r2SCAN+rVV10//rev-vdW-DF2 gives 1,3-CHD(ads) on Rh(100) (chd: 1,3-cyclohexadiene) (remark: the same calculation in rev-vdW-DF2 missed its lab check) a chemisorption or physisorption energy (negative if bound) of -3.12 eV and an energy of formation from CH4(g) and H2(g) of 4.28 eV.

PBE0-D3(BJ)/SMD//B3LYP-D4 predicts that the reaction in which H3PO4 cleaves the B–O bond of the borosilicate glass model fragment B(OH)F-OSi(OH)3 in an aqueous medium (microsolvated by 3 extra waters, 1 mol/L etchant, associative route) (remark: this method missed its lab check) has a ΔG of the reactant complex vs. separated reactants (25 °C) of 2.6 kJ mol⁻¹ and a relative Gibbs energy of the adduct INT2 (25 °C, separated reactants as zero) of 20.2 kJ mol⁻¹.

r2SCAN+rVV10 predicts that the band of the O-H stretch of weakly hydrogen-bonded OH bonded to Si (one mode per cell) at the reacting site before the step O-Ru(EtCp)* + N2H4 → O-Ru(NHNH2)* + EtCpH (earlier: Ru(EtCp)(dmpd) binds at O-H and loses dmpd as Hdmpd; dmpd = 2,4-dimethylpentadienyl) on α-cristobalite SiO2(101) with a single-silanol density of 4.9 nm⁻² (1.6 nm² supercell) has an average length of the stretching bonds of 0.969 Å, a Cartesian harmonic force constant k coupling the two atoms along their bond of 46.7 eV/Å² and a H-bond contact distance between H and O of 2.31 Å.

DFT-HSE06 gives Mg/W co-substituted Hf0.5Zr0.5O2 (monoclinic, P21/c) with cation fractions of 6.25% and 6.25%, respectively (no applied stress, one SQS realization with cell contents Hf14Zr14Mg2W2O64) a mean static relative permittivity at constant strain of 19.3, a lowest eigenvalue of the clamped static dielectric tensor of 15.9, an intermediate principal clamped static permittivity ε^S of 20.3 and a greatest principal value of the static relative permittivity tensor at zero strain change of 21.8.

r2SCAN + harmonic transition-state theory gives interstitial He (He_i) diffusion in RuO2 (P42/mnm) (slowest axis, ∥ (001) plane) (remark: not checked against measurements; run without spin, though r2SCAN would give the crystal moments; rough, as the barrier is comparable to kT) a log10 of the diffusion coefficient in m²/s at 100 °C of -27.7, a log10 of the diffusion coefficient in m²/s at 400 °C of -18.3, a log10 of the diffusion coefficient in m²/s at 800 °C of -14.0, an apparent activation energy of the diffusion coefficient at 400 °C of 1.55 eV and a common logarithm of the diffusion frequency factor D₀ in m²/s at 400 °C of -6.7.

DFT-r2SCAN predicts that oxygen vacancy with incorporated sulfur near the interface between amorphous HfO2 and the amorphous In2O3 beneath it (z = 5.4 Å into amorphous HfO2, with z = 0 at interface 1) (remark: one site in one model; a nearby site is lower; a lower state of another sort isn't counted; a lower structure may be missing; the defect moves or rebonds away from this site; includes a wider rearrangement of the stack; an unsure charge correction; its depth differs with its charge; not checked against measurements) has a binding energy E_b referenced to an isolated S atom, positive for a bound state, for the Fermi level at the valence band maximum of amorphous In2O3 of 8.34 eV, a sulfur binding energy (positive when bound, relative to the free atom) for a midgap Fermi level in amorphous In2O3 of 6.09 eV and an energy released on binding a free S atom, with the Fermi level at the conduction-band minimum of amorphous In2O3 of 3.84 eV.

DFT-HSE06 gives the Si–Ga complex (Si_Hf–Ga_Hf) in ordered Hf0.5Zr0.5O2 (Pc) (ordered alloy, lowest-energy configuration for each charge state) (remark: not checked against measurements) a V_rel (q = -1, E_F = VBM) of 3.4 Å³, a trace of the relaxation volume tensor for q = -1, E_F at the CBM of 1.7 Å³, a rate of change of the formation energy with equibiaxial tensile strain in (001), charge -1, Fermi level at the top of the valence band of -132 meV/% and a slope of defect formation energy vs. tensile strain, uniaxial stress along [100], charge -1, Fermi level at the valence band edge of -92 meV/%.

r2SCAN+rVV10 predicts that a 4-atom Mg cluster on TiN(111) capped by 1 ML O occupying the N sites of the following layer (lowest in energy among the flat-lying isomers) (remark: an idealized termination) has a minimum intra-cluster Mg-Mg bond length of 2.97 Å, a distance to the nearest surface O atom of 2.01 Å, a cluster net spin magnetic moment from Hirshfeld analysis of 0.8 μ_B and an E_adh, frozen free-cluster reference (positive = bound) of 8.90 eV.

DFT-r2SCAN gives a Zn interstitial (Zn_i) in HfB2 (P6/mmm) (remark: not checked against measurements; may not be converged with the cell's size; it pushes an atom of B off its site) a solution energy of Zn relative to bulk Zn of 8.48 eV.

HSE06 ΔSCF on r2SCAN+rVV10 geometries gives a surface Cu atom (bonded to O, and to O of the adsorbate; 0.6 Å below the adsorbate-free surface's top heavy atom) beside intact adsorbed iPrOH on Cu2O(111) (clean surface) (surface coverage 0.81 nm⁻²) (remark: its lab check passed, but had no case like this; another termination may be more stable; the surface is metastable, as it has a lower form; includes a rearrangement of the slab; its calibration, in a metal, may not carry over; less sure for a transition metal in a compound) a Cu 2p3/2 BE (vs. E_vac of the adsorbate-free surface, one-point calibration to experiment) of 937.77 eV.

DFT-r2SCAN predicts that an O atom (neighbours Ga at 1.86 Å (which has 4 O), In at 2.14 Å (5 O), In at 2.17 Å (5 O); 2.06 Å from the defect) at an O vacancy (charge +2; the missing O was bonded to 3 In; nearest metals In at 2.0 Å, In at 2.3 Å, In at 2.4 Å, Ga at 3.1 Å and Ga at 3.4 Å) in In-Ga-Zn oxide (amorphous, 3:2:1 metal atomic ratio) (remark: such values missed their lab check; a learned potential made the glass; the sign means little, as η is near 1) has a C_Q (e²qQ/h) of ¹⁷O of -3.78 MHz and a quadrupolar asymmetry parameter η_Q of 0.94.

r2SCAN+rVV10 on rescaled r2SCAN geometries gives interstitial F (F_i) diffusion in Ni2Al3 (P-3m1) (remark: not checked against measurements; one hop wasn't confirmed by a DFT saddle, so a barrier may be higher; reaching this path from the most stable site may cost more) a 3D migration energy barrier E_m without zero-point correction of 3.55 eV and a migration energy E_m for three-dimensional diffusion including r2SCAN ZPE of 3.54 eV.

HSE06 (partly with r2SCAN force constants) + T-matrix and Boltzmann transport gives a Fe interstitial (Fe_i) in β-Si3N4 (P63/m) (neutral charge state, spin moment 2 μ_B, defect density 1×10²⁰ cm⁻³, orientationally averaged) (remark: the same calculation in r2SCAN missed its lab check; leaves out scattering by the defect's spin or reorientation; may not be converged in the phonon mesh; this method makes the pure crystal's conductivity far too high) a phonon thermal conductivity at 300 K including only the defect's force-constant perturbation and not its mass of 138 W/(m·K).

DFT-r2SCAN predicts that an In atom (bonded to 5 O; 2.86 Å from the defect) at interstitial H (charge -1; as a hydroxyl; nearest metals Ga at 2.5 Å, In at 2.7 Å, In at 2.9 Å, In at 2.9 Å and In at 2.9 Å) in In-Ga-Zn oxide (amorphous, 10:1:1 metal atomic ratio) (remark: such values missed their lab check, which had only other elements; a learned potential made the glass; metals trap two of the electrons, and in HSE06 such forms are almost never as stable as charge +1) has a QCC C_Q for In-115 of 186 MHz and a quadrupolar asymmetry parameter η_Q of 0.73.

G0W0@ωB97X-D3(BJ)//ωB97X-D3(BJ) gives gaseous SiH(OEt)3 (name: triethoxysilane) a negative of the energy of occupied level 1 relative to vacuum, counted from the highest, degenerate levels grouped of 10.7 eV, a negative of the energy of occupied level 2 relative to vacuum, counted from the highest, degenerate levels grouped of 10.8 eV, a negative of the energy of occupied level 3 relative to vacuum, counted from the highest, degenerate levels grouped of 11.1 eV, a negative of the energy of occupied level 4 relative to vacuum, counted from the highest, degenerate levels grouped of 11.4 eV, a negative of the energy of occupied level 5 relative to vacuum, counted from the highest, degenerate levels grouped of 12.0 eV and a negative of the energy of occupied level 6 relative to vacuum, counted from the highest, degenerate levels grouped of 12.9 eV.

DFT-r2SCAN gives Ti-site Pd (Pd_Ti) in tetragonal PbTiO3 (P4mm) a r_min(Pd–O), charge state q = 0 of 1.95 Å, a Pd off-site displacement, q = 0 of 0.34 Å, a r_min(Pd–O), charge state q = -2 of 2.01 Å, a Pd off-site displacement, q = -2 of 0.23 Å, a r_min(Pd–O), charge state q = -4 of 2.03 Å and a Pd off-site displacement, q = -4 of 1.05 Å.

rev-vdW-DF2 gives CH3OH(ads) on Ir(211) (1.6 CH3C5H4/nm² preadsorbed) (1.82 nm² surface supercell) a nearest surface Ir distance from adsorbate O of 2.27 Å, an intra-adsorbate C–H bond length of 1.10 Å, an intra-adsorbate C–O bond length of 1.45 Å and an intra-adsorbate O–H bond length of 0.99 Å.

LAK with a full core hole on r2SCAN geometries gives an O atom (of a hydroxyl; neighbours Zn at 2.06 Å (which has 4 O), In at 2.20 Å (6 O), In at 2.32 Å (6 O); H at 0.983 Å; 0.98 Å from the defect) at interstitial H (charge +1; as a hydroxyl; nearest metals Zn at 2.4 Å, Ga at 2.4 Å, In at 2.6 Å, In at 2.6 Å and In at 2.7 Å) in In-Ga-Zn oxide (amorphous, 1:2:1 metal atomic ratio) (spectral broadening 1 eV, measured ZnO peak used as the energy calibration standard) (remark: such values missed their lab check; a learned potential made the glass) an onset energy of the oxygen K-edge NEXAFS spectrum at the 0.25 Mb level of 533.97 eV, an intensity-weighted mean energy of the O K-edge absorption (528–548 eV) of 539.08 eV, an O K-edge NEXAFS peak position (1st of 2) of 536.3 eV and an O K-edge XAS peak position (peak 2 of 2) of 538.4 eV.

binary-encounter-Bethe (BEB) theory on G0W0 levels//ωB97X-D3(BJ) gives gaseous InMe2F (name: fluorodimethylindium) (remark: not checked against measurements) a Maxwellian electron-impact ionization rate coefficient at T_e = 2 eV of 1.9e-16 m³/s, a Maxwellian electron-impact ionization rate coefficient at T_e = 3 eV of 1.8e-15 m³/s, a Maxwellian electron-impact ionization rate coefficient at T_e = 5 eV of 1.3e-14 m³/s and a Maxwellian electron-impact ionization rate coefficient at T_e = 10 eV of 7.3e-14 m³/s.

ωB97M-V//ωB97X-D3(BJ) predicts that the gas-phase addition MoOCl3 + SiH2Cl2 → Mo(SiH2ClO)Cl4 (remark: not checked against measurements) has an enthalpy change from reactants to products at 298 K of -15.6 kJ mol⁻¹, a Gibbs free energy change for the reaction at 100 °C and 1 bar of 52.6 kJ mol⁻¹, a Gibbs free energy change for the reaction at 200 °C and 1 bar of 71.6 kJ mol⁻¹, a Gibbs free energy change for the reaction at 300 °C and 1 bar of 90.5 kJ mol⁻¹ and a Gibbs free energy change for the reaction at 400 °C and 1 bar of 109.3 kJ mol⁻¹.

DFT-HSE06 predicts that the Mg–Ge complex (Mg_In–Ge_In) in cubic In2O3 (charge +1, spin 1/2, on the In site with 6 O at a mean 2.18 Å and the In site with 6 O at a mean 2.19 Å, about C1 symmetry, nucleus: O with 1 Mg at 2.12 Å and 2 In at 2.29 to 2.32 Å, with the most spin) (remark: a lower, rearranged state exists) has a ¹⁷O A_iso of -49.2 MHz, a ¹⁷O anisotropic HFCC A_aniso (A∥ = A_iso + 2A_aniso) of -115 MHz, a ¹⁷O nuclear quadrupole coupling e²Qq/h of -13.2 MHz, an electric field gradient asymmetry parameter of 0.10, a Voronoi spin population of the atom of 0.773 electrons and an atomic s spin population ρ_s (PAW sphere) of 0.012 electrons.

r2SCAN+rVV10//rev-vdW-DF2 gives SiH2Cl2 adsorbed on Ni/Si-terminated NiSi(111) precovered with 1.9 (EtCp) per nm² (1.54 nm² surface supercell) (remark: the same calculation in rev-vdW-DF2 missed its lab check on clean surfaces; an adsorbed state may be short-lived) a chemisorption or physisorption energy (negative if bound) of -0.48 eV.

transition-state theory on r2SCAN+rVV10 gives Pd adatom at a close-packed Mo(110) step (remark: this method missed its lab check on barriers; the slab's magnetism may be an artefact) a step-down hop rate per path at 25 °C of 0.041 s⁻¹, a step-down hop rate per path at 100 °C of 22 s⁻¹, a step-down hop rate per path at 250 °C of 28000 s⁻¹ and a step-down hop rate per path at 400 °C of 1.5e+06 s⁻¹.

r2SCAN + T-matrix gives Hf-site Na (Na_Hf) in baddeleyite-type HfO2 (q = -3) (remark: not checked against measurements; the defect's scattering is probably a little low; a charged defect's resonance can depend on the cell's size; the host's anharmonic force constants fit less well than usual) a ν_res, lowest resonant scattering frequency of phonons, sharp or broad, from phase shifts of 4.4 THz.

ωB97X-D3(BJ) gives the transition state of the gas-phase oxidative addition Mo(CH2CHCHCH2)2 + CH4 → MoH(CH2CHCHCH2)2(CH3) (triplet path) an interatomic distance R(C-H) of the cleaving bond of 1.65 Å, a Mayer bond order of the scissile carbon–hydrogen bond of 0.23, a distance between the Mo and C atoms of the bond being made of 2.25 Å, a Mayer bond order between the bond-forming Mo and C atoms of 0.78, a distance between the Mo and H atoms of the bond being made of 1.69 Å and a Mayer bond order between the bond-forming Mo and H atoms of 0.59.

r2SCAN+rVV10 predicts that a shorted capacitor of polar (Pca21) Hf0.5Zr0.5O2 (001) between Mo(110) electrodes (8 cation planes thick, ordered alloy, bcc Mo strained to fit the film, abrupt single-domain model, polarization counted from cubic fluorite, with Mo in place of all the outermost cations and 1 O added for each outermost cation at its top interface) (remark: not checked against measurements; an energy is sensitive to spin) has an E_up − E_down per unit area of -1.09 J m⁻².

DFT-HSE06 predicts that Pd on Si's site in Si2CN4 (Aea2) (remark: less sure for a partly filled d or f shell; the carriers may be the host's own; a charge may not be stable; the host's gap may be too narrow) has an ε(2-/3-) − E_v of 4.59 eV and an E_c − ε(2-/3-) of 1.19 eV.

RPBE on r2SCAN geometries predicts that Mg on Ti's site in amorphous TiSi (mean over sites) (remark: not checked against measurements; a learned potential made the glass; sites were chosen for an easy hop of the host's atom) has a defect-pair binding energy with a neighbouring V_Ti (positive: attractive, negative: repulsive) of 0.07 eV.

r2SCAN+rVV10 gives an isolated Pd atom adsorbed at the B-type ledge of Cu(111) (triangular microfacet geometry) an adatom energy at the step bottom relative to the terrace of -0.875 eV.

TASK on r2SCAN geometries predicts that Cd-substituted AlSb (F-43m, 1.56% Cd occupancy on the Al site, 2.7×10²⁰ cm⁻³) (ordered neutral dopants, r2SCAN+rVV10 lattice parameters of the pristine host, spin-orbit coupling neglected) (remark: the same calculation in HSE06 missed its lab check) has a theoretical E_g(charged) − E_g(neutral) for the undoped host with as many holes in jellium of 0.010 eV, an optical mass of the pristine host at the same hole density with compensating jellium of 0.395 m0 and a bare plasma energy of the undoped host with the same number of holes in jellium of 0.967 eV.

HISS gives the vacancy–Al complex (Va_Zn–Al_Zn) in InGaZnO4 (P2/m) (cation-ordered structure, total magnetic moment 1 μB for q = 0 and 0 μB for q = -1) (remark: one charge is never the lowest (negative U); such values missed their lab check) an emission bandwidth at 0 K for electron capture by a center of charge 0 of 0.52 eV.

DFT-r2SCAN predicts that the N–Au complex (N_Si–Au_Si) in Si-I (most favourable atomic arrangement for each defect charge) (remark: the spin is unsure) has an ε(0/-) − E_v of 0.54 eV, a pressure coefficient of the (0/-1) transition level relative to the valence band maximum of 0 meV/GPa and a pressure coefficient of E_C − ε(0/-1) of -17 meV/GPa.